Computed values

silicon dangling bond back-bonded to three silicon atoms near the interface of HfSiO4 with Si(001), 0.5 Å into the Si from interface 2, the lower (001) face of Si against HfSiO4, total charge 0, reaction: Si• + HF → Si-F + H | LC-ωPBE (remark: one path at one site in one model; the released atom ends up bonded, not free; not checked against measurements) | energy of the initial state relative to the neutral dangling bond alone and HF in the gas -0.25 eV | energy of the transition state relative to the neutral dangling bond alone and HF in the gas 1.42 eV | energy of the final state relative to the neutral dangling bond alone and HF in the gas -0.45 eV
Ge-centred dangling bond with Si₂Ge back-bonds near the SiO2/Si0.75Ge0.25(001) interface with Si0.75Ge0.25 at its own relaxed lattice constant, 1.4 Å into the Si0.75Ge0.25 from interface 1, total charge 0, reaction: Ge• + HF → Ge-F + H | r2SCAN+rVV10 (remark: one path at one site in one model; the released atom ends up bonded, not free; not checked against measurements) | energy of the initial state relative to the neutral dangling bond alone and HF in the gas -0.32 eV | energy of the transition state relative to the neutral dangling bond alone and HF in the gas 1.34 eV | energy of the final state relative to the neutral dangling bond alone and HF in the gas 0.23 eV